Calculated properties

Q: What does rVV10 give for VW3Se5Te3 in #156?
A: The volume is 23.2 Å^3/atom.

Q: What does DFT (PBEsol) give for HfZrRuNi in #99?
A: The calculated density is 11.01 g/cm^3, the mean nearest-neighbor separation is 2.742 Å, the cell parameter a is 3.186 Å, the unit cell dimension c is 6.383 Å and the ⟨d⟩ from the Zr site to its 8 NNs is 2.786 Å.

Q: What does DFT (PBEsol) give for ScYSe3 in P21/m?
A: The lowest optical phonon frequency at Γ (imaginary shown as negative) is 42.79 1/cm.

Task: estimate the RS-DDH result for C10H24P2O4 in C2/m (+2% uniaxial strain along [001], other dimensions held).
Answer: computed energy gap 6.88 eV

Q: What does hybrid DFT (HSE06) give for V7Ge in #200?
A: The volume is 13.1 Å^3/atom.

Task: estimate the DFT (PBEsol) result for TiBi2FeO6 in #148 (biaxially strained by -1.5% in the (0001) plane).
Answer: volume 11.9 Å^3/atom

Q: What does r2SCAN+rVV10 give for IrPtPd4Au2 in #139 (remark: doubtful: the average over energy may be far from the value at the Fermi level itself, and can even change the other way)?
A: The mean density of states in a window of roughly ±0.2 eV centred on E_F is 1.161 states/eV per atom.

Q: What does hybrid DFT (HSE06) give for SnMg7S6Se2 in #156?
A: The computed energy gap is 1.71 eV.

Q: What does DFT (PBEsol) give for SnInO4 in I-4m2 (-3.6% biaxial strain in the (110) plane)?
A: The volume is 14.1 Å^3/atom.

Q: What does DFT (r2SCAN) give for TlAsP2S6 in #4?
A: The computed smallest valence-to-conduction band gap at the same k-point is 2.038 eV.

Task: estimate the hybrid DFT (HSE06) result for Co2AlSn2 in #164 (+2% equibiaxial strain in (10-10), other strain components zero).
Answer: computed energy gap 0.00 eV

Q: What does PET-OMat-S (machine-learned potential) give for PdCu5P in P4/mmm?
A: The volume is 13.2 Å^3/atom.

Task: estimate the DFT (r2SCAN) result for RaCr2Bi2 in #139 (at 1 GPa).
Answer: volume 29.6 Å^3/atom

Q: What does SevenNet-0 (machine-learned potential) give for Pb6Cd2TeSSe6 in #107?
A: The ΔH_f is -0.51 eV per atom.

Q: What does DFT (r2SCAN) give for bismuth tungstate in #12 (-3% equibiaxial strain in (100), other strain components zero)?
A: The strain-induced change in total energy is 31.15 meV/atom and the mean in-plane normal stress in the tension-positive convention is -12.33 GPa.

Q: What does vdW-DF3-opt1 give for Ni5RuAl6 in #65?
A: The volume is 12.0 Å^3/atom.